Computed values

According to r2SCAN with HSE06 band edges, SiGe(100) covered by Zr₃In (remark: this method failed its lab check) has an electron injection barrier of 0.69 eV and a hole injection barrier of 0.34 eV. According to r2SCAN+rVV10 with HSE06 band edges, the hexagonal BN(0001)/half-Heusler NbFeSb(110) heterojunction has a valence band offset (film relative to the substrate) of -2.43 eV and a conduction band offset (film relative to the substrate) of 1.83 eV. According to r2SCAN with HSE06 band edges, F-terminated diamond(100) covered by WRh₃ (remark: this method failed its lab check) has an electron injection barrier of 1.32 eV and a hole injection barrier of 3.98 eV. According to r2SCAN with hybrid band edges, the 4H-SiC/amorphous GeZnO₃ interface (remark: a learned potential made the glass) has a VBO (barrier for holes from the semiconductor into the insulator) of 2.558 eV.